* amorphous InGaZnO_x (In/Ga/Zn molar ratio 2/1/1), Ga atom (bonded to 5 O; 3.56 Å from the defect) at an O vacancy holding one H (charge -1; as H on metal; the missing O was bonded to 1 Ga and 2 Zn; nearest metals Zn at 1.6 Å, Ga at 1.6 Å, Zn at 2.6 Å, Zn at 2.7 Å and Zn at 3.4 Å): r2SCAN (remark: such values missed their lab check; a learned potential made the glass; it may ionize in a larger cell; metals trap two of the electrons, and in HSE06 such forms are almost never as stable as charge +1) ⁷¹Ga NMR quadrupolar coupling parameter C_Q 15.5 MHz, ηQ 0.34
* amorphous In-Ga-Zn oxide (In:Ga:Zn = 1:3:2), Ga atom (bonded to 4 O; 3.31 Å from the defect) at an O vacancy holding one H (charge -1; as H on metal; the missing O was bonded to 2 Ga and 2 Zn; nearest metals Ga at 1.8 Å, Zn at 2.2 Å, Ga at 2.4 Å, Zn at 3.3 Å and Ga at 3.6 Å): LAK on r²SCAN geometries (remark: such values missed their lab check; a learned potential made the glass; metals trap two of the electrons, and in HSE06 such forms are almost never as stable as charge +1) ⁷¹Ga NMR quadrupolar coupling parameter C_Q -19.7 MHz
* amorphous gallium-zinc oxide (2:1 Ga:Zn), Ga atom (bonded to 4 O; 3.23 Å from the defect) at an O vacancy (charge +2; the missing O was bonded to 2 Ga and 2 Zn; nearest metals Ga at 2.2 Å, Zn at 2.4 Å, Ga at 2.4 Å, Zn at 2.7 Å and Zn at 2.8 Å): HSE06 on r²SCAN geometries (remark: such values missed their lab check; a learned potential made the glass) ⁷¹Ga NMR quadrupolar coupling parameter C_Q 17.5 MHz
* amorphous gallium-zinc oxide (5:1 Ga:Zn), Ga atom (bonded to 4 O; 3.43 Å from the defect) at interstitial H (charge -1; as a hydroxyl; nearest metals Ga at 2.5 Å, Zn at 2.5 Å, Ga at 2.6 Å, Ga at 2.7 Å and Ga at 2.9 Å): r2SCAN (remark: such values missed their lab check; a learned potential made the glass; metals trap two of the electrons) ⁷¹Ga NMR quadrupolar coupling parameter C_Q -8.8 MHz, ηQ 0.87
* amorphous indium-gallium oxide (1:1 In:Ga), Ga atom (with a share of the trapped electrons; neighbours O at 1.90, 1.93 and 1.93 Å; nearest metal Ga at 2.66 Å; 1.64 Å from the defect) at an O vacancy (charge 0; the missing O was bonded to 3 Ga; nearest metals Ga at 1.5 Å, Ga at 1.6 Å, Ga at 2.4 Å, In at 3.4 Å and Ga at 3.4 Å): r2SCAN (remark: such values missed their lab check; a learned potential made the glass) ⁷¹Ga NMR quadrupolar coupling parameter C_Q -16.3 MHz, ηQ 0.52
* amorphous Ga2O3, Ga atom (bonded to 5 O at 1.78 to 2.31 Å), defect-free, quenched sample 5: r²SCAN with semicore states (remark: such values missed their lab check; a learned potential made the glass) ⁷¹Ga NMR quadrupolar coupling parameter C_Q -30.6 MHz
* amorphous InGaZnO_x (In/Ga/Zn molar ratio 1/4/1), Ga atom (bonded to 5 O; 3.43 Å from the defect) at an O vacancy holding one H (charge +1; as H on metal; the missing O was bonded to 1 In and 3 Ga; nearest metals Ga at 1.9 Å, Ga at 2.1 Å, Ga at 2.5 Å, In at 2.5 Å and Ga at 3.2 Å): LAK on r²SCAN geometries (remark: such values missed their lab check; a learned potential made the glass; the sign means little, as η is near 1) ⁷¹Ga NMR quadrupolar coupling parameter C_Q 12.2 MHz
* amorphous InGaZnO_x (In/Ga/Zn molar ratio 2/1/3), Ga atom (bonded to 5 O at 1.81 to 2.24 Å), defect-free, quenched sample 5: r²SCAN with semicore states (remark: such values missed their lab check; a learned potential made the glass) ⁷¹Ga NMR quadrupolar coupling parameter C_Q -30.6 MHz
* amorphous InGaZnO_x (In/Ga/Zn molar ratio 2/3/1), Ga atom (bonded to 5 O at 1.86 to 2.02 Å), defect-free, quenched sample 4: LAK on r²SCAN geometries (remark: such values missed their lab check; a learned potential made the glass) ⁷¹Ga NMR quadrupolar coupling parameter C_Q 8.7 MHz
* amorphous indium-gallium oxide (1:5 In:Ga), Ga atom (bonded to 4 O at 1.83 to 1.88 Å) (the higher in coupling of 2 such), defect-free, quenched sample 5: r²SCAN with semicore states (remark: such values missed their lab check; a learned potential made the glass) ⁷¹Ga NMR quadrupolar coupling parameter C_Q -12.0 MHz
* amorphous InGaZnO_x (In/Ga/Zn molar ratio 10/1/1), Ga atom (bonded to 4 O; 3.60 Å from the defect) at interstitial H (charge -1; as H on metal; nearest metals In at 1.9 Å, In at 2.0 Å, Zn at 2.5 Å, In at 3.0 Å and In at 3.6 Å): LAK on r²SCAN geometries (remark: such values missed their lab check; a learned potential made the glass; usually not the lowest form at this charge) ⁷¹Ga NMR quadrupolar coupling parameter C_Q -18.8 MHz
* amorphous gallium-zinc oxide (1:5 Ga:Zn), Ga atom (bonded to 4 O; 3.29 Å from the defect) at an O vacancy (charge +2; the missing O was bonded to 2 Ga and 1 Zn; nearest metals Zn at 2.3 Å, Ga at 2.9 Å, Ga at 2.9 Å, Zn at 3.0 Å and Zn at 3.2 Å): r2SCAN (remark: such values missed their lab check; a learned potential made the glass; includes a lasting rearrangement of the glass) ⁷¹Ga NMR quadrupolar coupling parameter C_Q -21.2 MHz, ηQ 0.68
* amorphous gallium-zinc oxide (1:2 Ga:Zn), Ga atom (bonded to 4 O at 1.84 to 1.90 Å), defect-free, quenched sample 6: LAK on r²SCAN geometries (remark: such values missed their lab check; a learned potential made the glass) ⁷¹Ga NMR quadrupolar coupling parameter C_Q 17.9 MHz
* amorphous Ga-Zn oxide (Ga:Zn = 1:1), Ga atom (neighbours O at 1.81, 1.89 and 1.90 Å; H at 1.62 Å; nearest metal Zn at 3.05 Å; 1.62 Å from the defect) at an O vacancy holding one H (charge +1; as H on metal; the missing O was bonded to 2 Ga and 1 Zn; nearest metals Ga at 1.8 Å, Zn at 2.1 Å, Ga at 2.8 Å, Zn at 2.9 Å and Ga at 3.2 Å): HSE06 on r²SCAN geometries (remark: such values missed their lab check; a learned potential made the glass) ⁷¹Ga NMR quadrupolar coupling parameter C_Q 15.3 MHz, ηQ 0.71
* amorphous InGaZnO_x (In/Ga/Zn molar ratio 1/1/2), Ga atom (bonded to 4 O; 3.06 Å from the defect) at interstitial H (charge +1; as a hydroxyl; nearest metals Zn at 2.4 Å, Zn at 2.4 Å, Zn at 2.5 Å, In at 2.7 Å and Zn at 2.8 Å): r2SCAN (remark: such values missed their lab check; a learned potential made the glass; includes a lasting rearrangement of the glass) ⁷¹Ga NMR quadrupolar coupling parameter C_Q 14.6 MHz, ηQ 0.64
* amorphous indium-gallium oxide (1:2 In:Ga), Ga atom (bonded to 5 O at 1.87 to 2.09 Å), defect-free, quenched sample 4: r²SCAN with semicore states (remark: such values missed their lab check; a learned potential made the glass) ⁷¹Ga NMR quadrupolar coupling parameter C_Q 10.3 MHz
* amorphous In-Ga oxide (In:Ga = 2:1), Ga atom (bonded to 5 O; to 4 O without the defect; 2.50 Å from the defect) at interstitial H (charge -1; as a hydroxyl; nearest metals Ga at 2.5 Å, In at 2.5 Å, In at 2.9 Å, In at 2.9 Å and Ga at 2.9 Å): r2SCAN (remark: such values missed their lab check; a learned potential made the glass; metals trap two of the electrons, and in HSE06 such forms are almost never as stable as charge +1; includes a lasting rearrangement of the glass) ⁷¹Ga NMR quadrupolar coupling parameter C_Q 11.0 MHz, ηQ 0.74
* amorphous InGaZnO_x (In/Ga/Zn molar ratio 1/3/6), Ga atom (bonded to 4 O; 3.89 Å from the defect) at interstitial H (charge -1; as H on metal; nearest metals Zn at 1.6 Å, Zn at 1.7 Å, Zn at 2.8 Å, Zn at 2.8 Å and Ga at 2.9 Å): HSE06 on r²SCAN geometries (remark: such values missed their lab check; a learned potential made the glass; usually not the lowest form at this charge; includes a lasting rearrangement of the glass; the sign means little, as η is near 1) ⁷¹Ga NMR quadrupolar coupling parameter C_Q -10.6 MHz
* amorphous In-Ga-Zn oxide (In:Ga:Zn = 3:2:1), Ga atom (bonded to 4 O; 3.10 Å from the defect) at an O vacancy holding one H (charge -1; as H on metal; the missing O was bonded to 2 In and 1 Ga; nearest metals Ga at 1.7 Å, In at 1.8 Å, In at 2.2 Å, Ga at 3.1 Å and Ga at 3.4 Å): r2SCAN (remark: such values missed their lab check; a learned potential made the glass; it may ionize in a larger cell; metals trap two of the electrons, and in HSE06 such forms are almost never as stable as charge +1) ⁷¹Ga NMR quadrupolar coupling parameter C_Q -18.8 MHz, ηQ 0.53
* amorphous InGaZnO_x (In/Ga/Zn molar ratio 5/1/6), Ga atom (bonded to 4 O; 2.77 Å from the defect) at interstitial H (charge -1; as a hydroxyl; nearest metals Zn at 2.6 Å, In at 2.7 Å, Ga at 2.8 Å, In at 2.9 Å and In at 2.9 Å): HSE06 on r²SCAN geometries (remark: such values missed their lab check; a learned potential made the glass; it may ionize in a larger cell; metals trap two of the electrons, and in HSE06 such forms are almost never as stable as charge +1) ⁷¹Ga NMR quadrupolar coupling parameter C_Q 14.3 MHz
* amorphous In-Ga-Zn oxide (In:Ga:Zn = 1:2:1), Ga atom (bonded to 4 O at 1.86 to 1.88 Å), defect-free, quenched sample 7: LAK on r²SCAN geometries (remark: such values missed their lab check; a learned potential made the glass) ⁷¹Ga NMR quadrupolar coupling parameter C_Q 13.3 MHz
* low-density amorphous InGaZnO4 (5.53 g/cm³), Ga atom (bonded to 4 O; 2.77 Å from the defect) at interstitial H (charge -1; as H on metal; nearest metals Ga at 1.5 Å, Ga at 2.7 Å, Ga at 2.8 Å, Ga at 3.2 Å and Zn at 3.3 Å): HSE06 on r²SCAN geometries (remark: such values missed their lab check; a learned potential made the glass; usually not the lowest form at this charge; includes a lasting rearrangement of the glass) ⁷¹Ga NMR quadrupolar coupling parameter C_Q 17.8 MHz
* amorphous indium-gallium oxide (3:1 In:Ga), Ga atom (bonded to 5 O; 2.61 Å from the defect) at an O vacancy (charge +2; the missing O was bonded to 3 In and 1 Ga; nearest metals In at 2.1 Å, In at 2.2 Å, In at 2.6 Å, Ga at 2.6 Å and In at 3.6 Å): LAK on r²SCAN geometries (remark: such values missed their lab check; a learned potential made the glass) ⁷¹Ga NMR quadrupolar coupling parameter C_Q -17.9 MHz
* amorphous InGaZnO_x (In/Ga/Zn molar ratio 2/1/2), Ga atom (bonded to 4 O; 3.52 Å from the defect) at an O vacancy holding two H (charge +2; as one H on metal and a hydroxyl; the missing O was bonded to 2 In and 1 Zn; nearest metals In at 1.8 Å, Zn at 2.5 Å, Zn at 2.7 Å, In at 2.8 Å and Zn at 3.2 Å): LAK on r²SCAN geometries (remark: such values missed their lab check; a learned potential made the glass; the structure isn't a minimum in HSE06; includes a lasting rearrangement of the glass) ⁷¹Ga NMR quadrupolar coupling parameter C_Q 14.7 MHz
* amorphous InGaZnO_x (In/Ga/Zn molar ratio 4/1/1), Ga atom (bonded to 5 O; 3.75 Å from the defect) at an O vacancy (charge +2; the missing O was bonded to 4 In; nearest metals In at 2.0 Å, In at 2.6 Å, In at 2.6 Å, In at 2.7 Å and In at 3.6 Å): r2SCAN (remark: such values missed their lab check; a learned potential made the glass; includes a lasting rearrangement of the glass) ⁷¹Ga NMR quadrupolar coupling parameter C_Q 9.2 MHz, ηQ 0.70
* amorphous InGaZnO_x (In/Ga/Zn molar ratio 5/1/3), Ga atom (bonded to 5 O; 3.48 Å from the defect) at an O vacancy holding two H (charge 0; as two H on metals; the missing O was bonded to 2 In and 2 Zn; nearest metals In at 2.1 Å, Zn at 2.3 Å, In at 2.4 Å, Zn at 2.6 Å and Zn at 3.7 Å): r2SCAN (remark: such values missed their lab check; a learned potential made the glass) ⁷¹Ga NMR quadrupolar coupling parameter C_Q 9.1 MHz, ηQ 0.85